Calculated properties

When NbW3Se7Te [P3m1] is calculated with HSE06+D3(BJ), the average DOS within approximately ±0.4 eV of the Fermi level is 0.230 states/eV per atom.

We ran GGA-PBEsol on Co6Ni2AgAl6 [Fmmm] and found that its average DOS within approximately ±0.4 eV of the Fermi level is 0.736 states/eV per atom, its spin polarisation in the vicinity of the Fermi level is -40.37 % and its largest local spin magnetic moment μ_spin is 1.216 Bohr magnetons.

When Ti8Si2C3N [Cm] (strained +4.5% in shear between [001] and [010]) is calculated with HSEsol, the average DOS within approximately ±0.4 eV of the Fermi level is 0.313 states/eV per atom, the energy difference ΔE with respect to the unstrained lattice is 12.95 meV per atom and the shear stress τ is 7.606 GPa.

When Cu2ZnPbTe4 [Aem2] is calculated with r²SCAN, the average DOS within approximately ±0.4 eV of the Fermi level is 0.449 states/eV per atom.

We ran r²SCAN on Mn4CoCu7Al4 [P-43m] and found that its average DOS within approximately ±0.4 eV of the Fermi level is 0.364 states/eV per atom, its spin polarisation in the vicinity of the Fermi level is -15.24 % and its largest local spin magnetic moment μ_spin is 3.679 Bohr magnetons.

We ran LDA on SbSeBr [P3m1] (P3m1 configuration, 12% heteroatomic pairs) and found that its average DOS within approximately ±0.4 eV of the Fermi level is 0.394 states/eV per atom.

We ran r²SCAN on Co5Al7 [Amm2] and found that its average DOS within approximately ±0.4 eV of the Fermi level is 0.716 states/eV per atom, its spin polarisation in the vicinity of the Fermi level is -34.09 % and its largest local spin magnetic moment μ_spin is 1.239 Bohr magnetons.

We ran r²SCAN+SOC on TaNb2Mo2W6 [Cm] and found that its average DOS within approximately ±0.4 eV of the Fermi level is 0.421 states/eV per atom.

When Ag8In2Sb [C2/m] is calculated with LDA, the average DOS within approximately ±0.4 eV of the Fermi level is 0.260 states/eV per atom.

When Mn7CuO8 [P4/mmm] is calculated with r²SCAN (remark: not the ground state), the average DOS within approximately ±0.4 eV of the Fermi level is 0.230 states/eV per atom, the spin polarisation in the vicinity of the Fermi level is 77.28 %, the GH is 47.77 GPa, the aggregate Young's modulus Y (VRH) is 130.6 GPa, the elastic modulus C11 is 230.9 GPa and the elastic modulus C12 is 175.2 GPa.

We ran GGA-PBEsol on Fe2Ni3Ge [P-3m1] (at 4.5 GPa) and found that its average DOS within approximately ±0.4 eV of the Fermi level is 0.852 states/eV per atom, its spin polarisation in the vicinity of the Fermi level is -35.41 % and its largest local spin magnetic moment μ_spin is 2.632 Bohr magnetons.

We ran r²SCAN-L on ReTe2 [P-6m2] and found that its average DOS within approximately ±0.4 eV of the Fermi level is 0.723 states/eV per atom.

We ran r²SCAN+SOC on Co2O [Pnnm] and found that its average DOS within approximately ±0.4 eV of the Fermi level is 0.891 states/eV per atom, its largest local spin magnetic moment μ_spin is 2.027 Bohr magnetons and its magnitude of the largest atomic orbital magnetic moment is 0.084 Bohr magnetons.

When FeCoPd4Ni10 [C2/m] is calculated with HSE03, the average DOS within approximately ±0.4 eV of the Fermi level is 0.380 states/eV per atom, the spin polarisation in the vicinity of the Fermi level is -41.95 % and the largest local spin magnetic moment μ_spin is 3.394 Bohr magnetons.

When Mg4Sc6HfZr [I4/mmm] is calculated with rev-vdW-DF2, the average DOS within approximately ±0.4 eV of the Fermi level is 1.113 states/eV per atom.

When Ba3Au2Zn2P4 [P-3m1] (-2% equibiaxial strain in (0001)) is calculated with HSE06, the average DOS within approximately ±0.4 eV of the Fermi level is 0.121 states/eV per atom.

When Sc5HfN5 [C2/m] (at 6 GPa) is calculated with GGA-PBEsol, the average DOS within approximately ±0.4 eV of the Fermi level is 0.271 states/eV per atom.

When TiZrN2 [C2/m] is calculated with GGA-PBEsol, the average DOS within approximately ±0.4 eV of the Fermi level is 0.381 states/eV per atom.

We ran r²SCAN+D3(BJ) on W3TaS2Se4Te2 [P3m1] (P3m1 configuration, 4% heteroatomic pairs) and found that its average DOS within approximately ±0.4 eV of the Fermi level is 0.241 states/eV per atom and its configurational energy relative to the ordered P3m1 structure containing 0% unlike pairs is -4.190 meV per atom.

We ran GGA-PBEsol on Ti4PtNiAl6 [Imm2] (+0.5% biaxial strain in the (001) plane) and found that its average DOS within approximately ±0.4 eV of the Fermi level is 0.714 states/eV per atom, its energy difference ΔE with respect to the unstrained lattice is 0.561 meV per atom and its mean in-plane normal stress in the tension-positive convention is 1.109 GPa.

We ran SOGGA11 on Hf2TiCrN4 [Imma] (Imma order with 62% unlike pairs) and found that its average DOS within approximately ±0.4 eV of the Fermi level is 0.447 states/eV per atom, its spin polarisation in the vicinity of the Fermi level is -14.46 % and its largest local spin magnetic moment μ_spin is 1.301 Bohr magnetons.

When Y6GeTe3Se2 [C2/m] is calculated with PBEsol+SOC, the average DOS within approximately ±0.4 eV of the Fermi level is 0.402 states/eV per atom.

We ran GGA-PBEsol on Fe9Al8In4 [P1] (+0.75% biaxial strain in the (100) plane) and found that its average DOS within approximately ±0.4 eV of the Fermi level is 0.623 states/eV per atom, its spin polarisation in the vicinity of the Fermi level is -37.15 %, its largest local spin magnetic moment μ_spin is 2.122 Bohr magnetons, its energy difference ΔE with respect to the unstrained lattice is 1.267 meV per atom and its mean in-plane normal stress in the tension-positive convention is 1.799 GPa.

We ran rev-vdW-DF2 on HfZrCu2Ga2 [P-3m1] and found that its average DOS within approximately ±0.4 eV of the Fermi level is 0.645 states/eV per atom.